First-principles data

Nd2C2S [C2/c]
functional: HSE
D_calc: 5.94 g/cm^3
energy above the lowest-energy combination of other phases: 10 meV atom⁻¹

stannite copper cadmium tin sulfide, (001) slab
functional: r²SCAN
ionisation energy: 5.13 eV

silver(III) oxide [Fdd2], temperature: 300, mass of: O, mass: 108.0
functional: Boltzmann equation in the hybrid HSE06, with O's mass set to 108
proportion of lattice thermal conductivity due to interband phonon tunnelling at 300 K (Boltzmann transport, HSE06, modified mass for one element): 2.23 %
four-phonon scattering fraction for heat-carrying phonons at 300 K (BTE, HSE06, one element's mass changed): 4.1 %
phonon mean free path at 50% cumulative lattice thermal conductivity at 300 K (BTE, HSE06, one element's mass changed): 90.2 nm
κL along a at 300 K (HSE06 BTE, one element's mass changed): 11.82 W m⁻¹ K⁻¹
lattice thermal conductivity along the b axis at 300 K from the Boltzmann transport equation in HSE06 with the atomic mass of one element changed: 11.25 W m⁻¹ K⁻¹
lattice thermal conductivity along the c axis at 300 K (BTE, HSE06) with the atomic mass of one element altered: 6.14 W m⁻¹ K⁻¹

Rh₂Sr₃ [Cmmm]
functional: r²SCAN
enthalpy of formation: -0.19 eV atom⁻¹

Ta₂CaN₃ [P6₃/mcm], (0001) slab
functional: r²SCAN
workfunction: 2.69 eV

Ge₂SiSb₃ [C2/m], (20-1) slab
functional: r2SCAN+D4
specific surface energy: 0.14 J/m²

Al₂Fe₃Si₄ [Cmcm], (010) slab, no spin
functional: r²SCAN
workfunction: 3.90 eV

ZnFe₂ [P-3m1], (21-30) slab
functional: r²SCAN
specific surface energy: 2.02 J/m²

Co₃C₂O₁₀Se₂ [C2/m]
functional: r2SCAN+U
modulus of rigidity: 29 GPa
tensile modulus: 76 GPa

orthorhombic germanium telluride
functional: r2SCAN+rVV10
enthalpy of formation: -0.03 eV atom⁻¹
measured: GeTe (R3m): formation enthalpy -33.5 kJ/mol

MgZnS2 [Pna21], temperature: 300
functional: Boltzmann equation in the hybrid HSE06
directionally averaged HSE06 κL at 300 K: 12.7 W m⁻¹ K⁻¹
lowest directional lattice thermal conductivity at 300 K from the Boltzmann transport equation with HSE06: 12.20 W m⁻¹ K⁻¹
ratio of κL along the most conductive direction to that along the least conductive at 300 K (Boltzmann transport, HSE06): 1.09
mean relative phonon linewidth at 300 K (BTE, HSE06): 1.03 %
off-diagonal fraction κOD/κL at 300 K from phonon Boltzmann transport at the HSE06 level: 1.36 %

BaLiSb [P6₃/mmc], (10-10) slab
functional: r²SCAN
specific surface energy: 0.50 J/m²

TiTe₅ [Cmcm], (010) slab
functional: r2SCAN+rVV10
specific surface energy: 0.15 J/m²

WTa₃ [Immm]
functional: r2SCAN, for the best-conducting or the mean polarisation
remark: above a zero of ε1 at 1.91 eV that is too damped to count
lowest plasmon energy (best-conducting or mean polarization): 23.28 eV

scandium oxysulfide [P6₃/mmc]
functional: r2SCAN+rVV10
net spin moment: 0.00 μB/atom

Dy3Cu3Sb4 [I-43d]
functional: Boltzmann equation in r2SCAN
proportion of κL due to wave-like phonon tunnelling at 300 K (Boltzmann equation, r2SCAN): 9.29 %
ratio of maximum to minimum directional lattice thermal conductivity at 300 K from the Boltzmann transport equation with the r2SCAN functional: 1.00
lowest principal lattice thermal conductivity at 300 K from the phonon Boltzmann equation with r2SCAN force constants: 2.13 W m⁻¹ K⁻¹
r2SCAN Boltzmann-equation mean phonon linewidth relative to frequency at 300 K: 1.24 %
avg. lattice thermal conductivity (LTC) at 300 K with the r2SCAN meta-GGA: 2.13 W m⁻¹ K⁻¹

Ag2MgSnS4 [P-42m]
functional: r²SCAN
r2SCAN Boltzmann-transport lattice thermal conductivity κl along the best-conducting direction at 300 K: 1.27 W m⁻¹ K⁻¹

Zn₈TeS₇ [F-43m]
functional: MPB, on r2SCAN with the gap of HSE06
minimum center-to-center spacing of two waveguides at a wavelength of 1550 nm: 1791 nm

iron monosilicide [Pm-3m], (211) slab, no spin
functional: r²SCAN
workfunction: 4.84 eV

TaMgLaCaO₆ [P2₁], (10-3) slab
functional: r²SCAN
specific surface energy: 1.40 J/m²

Co₃Fe₂ [I4/mmm], (001) slab
functional: r²SCAN
specific surface energy: 2.82 J/m²

ScBiTe₃ [R3m]
functional: HSE
net spin moment: 0.00 μB/atom

Bi₃Te₄ [R-3m]
functional: the bands' velocities (r2SCAN, with PBEsol's spin-orbit correction)
plasma frequency ωp (r²SCAN, with any spin-orbit correction): 2.77 eV

dicobalt nitride [Pnnm]
functional: r²SCAN
visible light transmittance of a film 10 nm thick: 19 %
−ε1/ε2 at 633 nm: 0.17
reflectivity at 633 nm: 62 %
difference in %R between polarizations (λ = 633 nm): 4 points
color coordinate difference a* − b*: -3.9

FeCaO₂ [P-42₁m]
functional: r²SCAN
remark: without LO-TO splitting
highest Γ-point phonon frequency: 645 cm^-1

spinel Sc₂ZnSe₄, temperature: 300, mass of: Zn, mass: 209.0
functional: Boltzmann equation in r2SCAN, with Zn's mass set to 209
directionally averaged κL at 300 K from the r2SCAN phonon BTE with one element's mass altered: 4.93 W m⁻¹ K⁻¹
phonon thermal conductivity κph in the highest-κ direction at 300 K, from the Boltzmann equation with r2SCAN and a modified mass for one element: 4.93 W m⁻¹ K⁻¹
smallest principal component of the lattice thermal conductivity tensor at 300 K from the Boltzmann transport equation with r²SCAN and a modified mass for one element: 4.93 W m⁻¹ K⁻¹
ratio of maximum to minimum directional lattice thermal conductivity at 300 K from the Boltzmann transport equation with r2SCAN and an altered atomic mass for one element: 1.00
r2SCAN BTE isotope-pure κph at T = 300 K, averaged over directions, with one element assigned a different mass: 5.02 W m⁻¹ K⁻¹
mean relative phonon linewidth at 300 K (BTE, r2SCAN, one element's mass changed): 1.68 %

Ta₃KS₆ [P-62m]
functional: r²SCAN
enthalpy of formation: -1.38 eV atom⁻¹

Ba₂AsCl [R-3m]
functional: r2SCAN+rVV10
r2SCAN Boltzmann-transport lattice thermal conductivity κl along the best-conducting direction at 300 K: 2.56 W m⁻¹ K⁻¹
gain in phonon thermal conductivity at 300 K on removing isotope scattering (r2SCAN with a dispersion correction): 0.4 %

GaNi₆Ti [P4/mmm], wavelength: 555, thickness: 200
functional: GGA-PBEsol
smallest principal plasma frequency ħω_p: 2.91 eV
ratio of the second-largest to the largest principal plasma energy: 1
reflectivity at 555 nm: 62 %
−ε1/ε2 at 555 nm: 0.30
L*: 84
a* (redness/greenness): 3

BaGeTeO6 [P312]
functional: HSE
computed direct band gap: 5.23 eV
computed Eg (with SOC): 5.06 eV

Sn₂Be₂SbP₃ [C2]
functional: r2SCANh
enthalpy of formation: -0.20 eV atom⁻¹

AlSiCN [P3m1]
functional: Boltzmann equation in the hybrid HSE06
off-diagonal fraction κOD/κL at 300 K from phonon Boltzmann transport at the HSE06 level: 0.02 %
ratio of κL along the most conductive direction to that along the least conductive at 300 K (Boltzmann transport, HSE06): 1.46
lowest directional lattice thermal conductivity at 300 K from the Boltzmann transport equation with HSE06: 240.47 W m⁻¹ K⁻¹
mean relative phonon linewidth at 300 K (BTE, HSE06): 0.19 %
average lattice thermal conductivity at 300 K from the Boltzmann transport equation (HSE06): 313.65 W m⁻¹ K⁻¹
directionally averaged HSE06 κL at 300 K with 20 nm grains: 30.1 W m⁻¹ K⁻¹